Calculated properties

SevenNet-l3i5 (machine-learned potential) gives Mo2Fe3Ni4 (C2/m) a minimum optical phonon frequency ω_min at the Γ point (imaginary modes negative) of 79.47 1/cm. HSE predicts that BaPbHgO₂Br₂ (Cm) has a theoretical smallest valence-to-conduction band gap at the same k-point of 3.904 eV, a shear modulus (VRH average) of 13.62 GPa, a VRH-averaged elastic modulus E of 35.34 GPa, a Poisson's ratio νH in the Hill approximation of 0.297, an aggregate compressional wave velocity VP of 2.629 km/s and a polycrystalline shear wave velocity of 1.412 km/s.